Computed values

trigonal GaAl$_2$P$_3$ (P3m1, trigonal), under biaxial strain of -3.6% in the (0001) plane, other dimensions fixed / DD-RSH-CAM / calculated smallest direct gap: 3.417 eV